First-principles data

We ran hybrid DFT (HSE06) on orthorhombic CaCu₂ (space group Imma) and found that its elastic Debye temperature is 283.7 K.
When monoclinic nickel metavanadate (NiV₂O₆) (space group C2/m) is calculated with DFT-PBEsol, the elastic Debye temperature is 374.2 K.